First-principles data

## Ta2Ni3CuGa2 (No. 224), compare: mixture
RPBE results
RPBE band gap: 0.00 eV